Simulation summary

InCl3, two-dimensional crystal; PET-OMat-S (machine-learned potential); average two-dimensional elastic modulus E_2D: 17.71 N/m